DFT results

We ran r2SCAN on non-polar orthorhombic (Pbcn) HfO2 with Y on 6.25% of the cation sites and compensating vacancies on 1.56% of the O sites, with the dopants filling adjacent cation planes in turn, normal to the polar phase's c axis (σ = 0, Hf$_{30}$Y$_{2}$O$_{63}$ supercell) and found that its shortest pseudocubic lattice parameter is 4.944 Å, its middle pseudocubic lattice parameter is 5.230 Å and its maximum pseudocubic lattice parameter is 5.711 Å. We ran PBEsol ΔSCF on r2SCAN+rVV10 geometries on a surface Zn atom (bonded to H and 3 O; 0.3 Å above the adsorbate-free surface's top heavy atom) beside reacted GeH4 (split into GeH3 (on O) and H (on Zn)) on bare wurtzite ZnO(10$\bar{1}$0) surface (θ = 0.75 nm⁻²) (remark: its lab check passed, but had no case like this; other products may be lower) and found that its Zn 2p3/2 BE shift from the substrate signal is 0.42 eV.